Simulation summary

SnPbTe2 (R-3m) was studied in r2SCAN meta-GGA, where its net magnetic moment equals 0.00 μB/atom.

Within r2SCANh, Sn7VO16 (Immm) is found to have a volume of 11.7 Å³/atom.

Within r2SCAN meta-GGA, ZrHf14FeO32 (P1) is found to have a shear modulus of 92 GPa and a Young's modulus of 240 GPa.

Ga15AuSe40 (P1) was studied in HSE06 hybrid DFT, where its calculated band gap equals 1.25 eV.

Zr3O (R32) was studied in r2SCAN meta-GGA, where its mean linear thermal expansion at 300 K in the full quasi-harmonic approximation by r2SCAN equals 7.3 10⁻⁶/K and its share of the positive part of the expansion at 300 K that modes with a negative Grüneisen parameter cancel, by r2SCAN equals 0.00 %.

Cu4Mg8Y (I4/mmm) was studied in r2SCAN+rVV10, where its volume equals 18.2 Å³/atom.

WTi9Sc8B36 (R-3m) was studied in DFT (PBEsol), where its shear modulus equals 249 GPa and its Young's modulus equals 556 GPa.

Ta7Nb8IrC16 (P-1) was studied in r2SCAN meta-GGA, where its formation energy equals -0.54 eV/atom.

The (10-2) surface of Mg3Au6In (P21/m) was studied in DFT (PBEsol), where its work function equals 4.55 eV.

WYN2 (C2/m) was studied in r2SCAN meta-GGA, where its net magnetic moment equals 0.00 μB/atom.

Within r2SCAN meta-GGA, RuMo2Nb3(001) surface (P4/mmm) is found to have a work function of 3.34 eV.

Within r2SCAN meta-GGA, Sc4Sb3Te(010) surface (Cmmm) (remark: on the ScSb side of (010), O next to Sc, H to Sb and Sc) is found to have a barrier to splitting adsorbed H2O in r2SCAN of 0.89 eV, a barrier to splitting gaseous H2O in r2SCAN of 0.04 eV, an energy of H2O's fragments side by side in r2SCAN of -0.35 eV and a transition-state energy for splitting H2O in r2SCAN of 0.04 eV.